When SrIrNi (Imma, No. 74) is calculated with HSE06, the min. optical phonon freq. at Γ (imag. as negative) is 82.61 cm-1.

We ran PBEsol on ZnGeN<sub>2</sub> (R3m, No. 160) and found that its min. optical phonon freq. at Γ (imag. as negative) is 119.2 cm-1.

We ran PBEsol on Mo<sub>4</sub>VN<sub>4</sub> (I4/m, No. 87) and found that its min. optical phonon freq. at Γ (imag. as negative) is -121.9 cm-1.

When Na<sub>2</sub>NbVS<sub>4</sub> (P-6m2, No. 187) is calculated with SevenNet-0 (machine-learned potential), the min. optical phonon freq. at Γ (imag. as negative) is 48.61 cm-1.

When MgY2Pd3 (P4/mmm) is calculated with PBEsol, the min. optical phonon freq. at Γ (imag. as negative) is 71.06 cm-1.

When SrAg<sub>2</sub>SiO<sub>3</sub>Se (P1, No. 1) is calculated with MACE-MPA-0+D3(BJ) (machine-learned potential), the min. optical phonon freq. at Γ (imag. as negative) is 49.63 cm-1.

We ran PET-MAD-S 1.6 (machine-learned potential) on Hf<sub>2</sub>ZrN (Cmmm, No. 65) and found that its min. optical phonon freq. at Γ (imag. as negative) is 111.1 cm-1.

When Hf<sub>2</sub>CrRh (P4/mmm, No. 123) is calculated with PET-OMat-S (machine-learned potential), the min. optical phonon freq. at Γ (imag. as negative) is 86.42 cm-1.

We ran r2SCAN on MnFe<sub>2</sub> (Cmcm, No. 63) and found that its min. optical phonon freq. at Γ (imag. as negative) is 166.6 cm-1.

We ran PBEsol on CaYSe<sub>2</sub> (P6<sub>3</sub>/mmc, No. 194) and found that its min. optical phonon freq. at Γ (imag. as negative) is 56.30 cm-1.

When MgTa<sub>2</sub>B<sub>6</sub> (P6/mmm, No. 191) is calculated with PBEsol, the min. optical phonon freq. at Γ (imag. as negative) is 179.2 cm-1.

When C15H10O2 (P-1) (at 2 GPa) is calculated with PET-OMat-S+D3(BJ) (machine-learned potential), the min. optical phonon freq. at Γ (imag. as negative) is 56.37 cm-1.

When Zr2PtNi (P21/m) is calculated with PET-OMat-S (machine-learned potential), the min. optical phonon freq. at Γ (imag. as negative) is 68.00 cm-1.

We ran PBEsol on RuNi2Si4 (R-3m) and found that its min. optical phonon freq. at Γ (imag. as negative) is 128.4 cm-1.

We ran HSE06 on W<sub>4</sub>Mo<sub>3</sub> (R-3m, No. 166) and found that its min. optical phonon freq. at Γ (imag. as negative) is 145.9 cm-1.

When RePd5Sn (P4/mmm) is calculated with PET-OMat-S (machine-learned potential), the min. optical phonon freq. at Γ (imag. as negative) is 99.69 cm-1.

We ran MACE-MPA-0 (machine-learned potential) on Ti3Si3CN5 (P3m1) and found that its min. optical phonon freq. at Γ (imag. as negative) is -84.58 cm-1.

When ZnSnO<sub>3</sub> (R32, No. 155) is calculated with rigid-ion Morse (force field), the min. optical phonon freq. at Γ (imag. as negative) is 114.0 cm-1.

We ran PET-OMat-S (machine-learned potential) on TaCoNiPt (F-43m, No. 216) and found that its min. optical phonon freq. at Γ (imag. as negative) is 124.0 cm-1.

When In<sub>3</sub>Ga<sub>4</sub>BN<sub>8</sub> (P3m1, No. 156) is calculated with PET-OMAD-S (machine-learned potential), the min. optical phonon freq. at Γ (imag. as negative) is -118.5 cm-1.

We ran SevenNet-0 (machine-learned potential) on V<sub>4</sub>CoNi<sub>3</sub>Si<sub>4</sub> (Pmm2, No. 25) and found that its min. optical phonon freq. at Γ (imag. as negative) is -61.42 cm-1.

We ran PET-OMAD-S (machine-learned potential) on In<sub>4</sub>Ga<sub>2</sub>P<sub>3</sub>As<sub>3</sub> (P3m1, No. 156) and found that its min. optical phonon freq. at Γ (imag. as negative) is 30.04 cm-1.

We ran PET-OMat-S (machine-learned potential) on InGa<sub>2</sub>Sb<sub>3</sub> (Imm2, No. 44) and found that its min. optical phonon freq. at Γ (imag. as negative) is 43.43 cm-1.

When Cs<sub>2</sub>PdTe<sub>2</sub> (Immm, No. 71) is calculated with MACE-MPA-0 (machine-learned potential), the min. optical phonon freq. at Γ (imag. as negative) is 31.20 cm-1.